Computed values

1. BeCd<sub>3</sub>SeTe<sub>4</sub>Zn in C222: r²SCAN density ρ 5.565 g cm⁻³, average nearest-neighbor distance 2.596 Å, a-axis lattice constant 6.167 Å, b lattice parameter 31.41 Å, c lattice constant 6.169 Å, average Be-site bond length (4 nearest neighbors) 2.494 Å
2. spinel Cr<sub>2</sub>NiO<sub>4</sub> in Fd-3m, +4.5% (001) biaxial strain: r²SCAN density ρ 5.152 g cm⁻³, average nearest-neighbor distance 1.977 Å, shortest Ni–neighbor distance in the first coordination shell 1.990 Å, longest Ni–X distance (X = first-shell neighbor) 1.990 Å, ε<sub>zz</sub> (z normal to the (001) plane) -6.140 %; vs expt.: unstrained Cr2NiO4 (spinel, Fd-3m): density 5.27 g/cm³
3. Al<sub>7</sub>As<sub>3</sub>PSb<sub>3</sub> in P1: GGA-PBE density ρ 3.738 g cm⁻³, average nearest-neighbor distance 2.499 Å, a-axis lattice constant 7.223 Å, b lattice parameter 7.228 Å, c lattice constant 7.232 Å, average Al-site bond length (4 nearest neighbors) 2.560 Å
4. rock-salt CNb in Fm-3m: GGA-PBEsol density ρ 7.918 g cm⁻³, average nearest-neighbor distance 2.224 Å, a-axis lattice constant 4.448 Å, average Nb-site bond length (6 nearest neighbors) 2.224 Å; vs expt.: density 7.82 g/cm³ (cubic, theoretical (fully dense)), a = 4.469 Å (293 K)
5. N<sub>5</sub>Sb<sub>4</sub> in I4/m: GGA-PBEsol density ρ 6.903 g cm⁻³, a-axis lattice constant 7.627 Å, c lattice constant 4.608 Å, average Sb-site bond length (6 nearest neighbors) 2.348 Å
6. BaTiO<sub>3</sub> (barium titanium oxide) in P6<sub>3</sub>/mmc: GGA-PBEsol density ρ 5.759 g cm⁻³, average nearest-neighbor distance 2.148 Å, a-axis lattice constant 5.737 Å, c lattice constant 9.436 Å, average Ti-site bond length (6 nearest neighbors) 1.969 Å; vs expt.: BaTiO3 (perovskite, P4mm): density 6.02 g/cm³
7. Pt-Ag-Ru compound PtAgRu<sub>3</sub> in R3m: GGA-PBE density ρ 13.51 g cm⁻³, average nearest-neighbor distance 2.663 Å, a-axis lattice constant 2.742 Å, c lattice constant 34.33 Å, average Ru-site bond length (12 nearest neighbors) 2.745 Å
8. SrMg2As2 in P-3m1: GGA-PBEsol density ρ 3.859 g cm⁻³, average nearest-neighbor distance 2.770 Å, a-axis lattice constant 4.399 Å, c lattice constant 7.345 Å, average Mg-site bond length (4 nearest neighbors) 2.681 Å
9. PbSnZnS3 in I4mm: GGA-PBEsol density ρ 5.973 g cm⁻³, average nearest-neighbor distance 2.458 Å, a-axis lattice constant 4.032 Å, c lattice constant 16.67 Å, average Zn-site bond length (6 nearest neighbors) 2.672 Å
10. O<sub>4</sub>SiTi in P-3m1: r²SCAN density ρ 1.920 g cm⁻³, average nearest-neighbor distance 1.686 Å, a-axis lattice constant 5.423 Å, c lattice constant 9.501 Å, average Ti-site bond length (4 nearest neighbors) 1.783 Å
11. Sr-Mg compound SrMg in Pm-3m: r²SCAN density ρ 2.516 g cm⁻³, average nearest-neighbor distance 3.634 Å, a-axis lattice constant 4.196 Å, average Mg-site bond length (8 nearest neighbors) 3.634 Å
12. AlGaNP in Pm: GGA-PBEsol density ρ 3.942 g cm⁻³, average nearest-neighbor distance 2.029 Å, a-axis lattice constant 4.806 Å, b lattice parameter 3.479 Å, c lattice constant 7.140 Å, ∠(a, c) of the conventional cell 90.26 degrees
13. In<sub>6</sub>S<sub>2</sub>Se<sub>3</sub>Te<sub>4</sub> in Cm: PBE+D3(BJ) density ρ 5.721 g cm⁻³, average nearest-neighbor distance 2.648 Å, a-axis lattice constant 21.35 Å, b lattice parameter 4.188 Å, c lattice constant 10.74 Å, ∠(a, c) of the conventional cell 114.8 degrees
14. Au3Ag2 in P-3m1: GGA-PBEsol density ρ 14.01 g cm⁻³, average nearest-neighbor distance 2.702 Å, a-axis lattice constant 4.481 Å, c lattice constant 5.499 Å, average Ag-site bond length (11 nearest neighbors) 2.978 Å
15. Pb<sub>4</sub>SSe<sub>2</sub>Te in P3m1: GGA-PBEsol density ρ 6.596 g cm⁻³, average nearest-neighbor distance 2.922 Å, a-axis lattice constant 5.171 Å, c lattice constant 12.46 Å, average Pb-site bond length (4 nearest neighbors) 2.981 Å
16. PbHgSSe in P4/mmm: r²SCAN density ρ 8.522 g cm⁻³, average nearest-neighbor distance 2.859 Å, a-axis lattice constant 4.204 Å, c lattice constant 5.719 Å, average Hg-site bond length (6 nearest neighbors) 2.935 Å
17. NiCuSn2 in P-3m1: GGA-PBEsol density ρ 8.559 g cm⁻³, average nearest-neighbor distance 2.556 Å, a-axis lattice constant 3.999 Å, c lattice constant 5.038 Å, average Ni-site bond length (8 nearest neighbors) 2.575 Å
18. zinc-blende BP, +2.4% (110) biaxial strain: GGA-PBEsol density ρ 2.880 g cm⁻³, average nearest-neighbor distance 1.972 Å, shortest B–neighbor distance in the first coordination shell 1.972 Å, longest B–X distance (X = first-shell neighbor) 1.999 Å, ε<sub>zz</sub> (z normal to the (110) plane) -0.544 %; vs expt.: unstrained BP (zincblende, F-43m): density 2.94 g/cm³
19. δ-H<sub>2</sub>Ti in Fm-3m: GGA-PBEsol density ρ 3.954 g cm⁻³, average nearest-neighbor distance 1.895 Å, a-axis lattice constant 4.376 Å, average Ti-site bond length (8 nearest neighbors) 1.895 Å; vs expt.: density 3.75 g/cm³ (fcc), a = 4.46 Å (face-centered cubic, hydrogen-rich phase, composition presumed H2Ti)
20. AlAuOSe in R3m: PBE+D3(BJ) density ρ 7.954 g cm⁻³, average nearest-neighbor distance 2.302 Å, a-axis lattice constant 2.914 Å, c lattice constant 27.16 Å, average Au-site bond length (3 nearest neighbors) 2.914 Å
21. BTeW<sub>4</sub> in I-4m2: GGA-PBE density ρ 13.89 g cm⁻³, average nearest-neighbor distance 2.343 Å, a-axis lattice constant 5.202 Å, c lattice constant 7.718 Å, average Te-site bond length (6 nearest neighbors) 2.634 Å
22. MgCd<sub>4</sub>O<sub>5</sub> (magnesium cadmium oxide) in I-4m2: GGA-PBEsol density ρ 6.002 g cm⁻³, average nearest-neighbor distance 2.135 Å, a-axis lattice constant 3.502 Å, c lattice constant 24.99 Å, average Cd-site bond length (4 nearest neighbors) 2.193 Å
23. NbHfSr2O6 in P4/mmm, No. 123: GGA-PBEsol density ρ 6.743 g cm⁻³, average nearest-neighbor distance 2.187 Å, a-axis lattice constant 4.056 Å, c lattice constant 8.123 Å, average Hf-site bond length (6 nearest neighbors) 2.037 Å
24. AlTaS2Se2 in Pm: r²SCAN+D3(BJ) density ρ 5.574 g cm⁻³, average nearest-neighbor distance 2.454 Å, a-axis lattice constant 5.942 Å, b lattice parameter 3.491 Å, c lattice constant 6.177 Å, ∠(a, c) of the conventional cell 91.37 degrees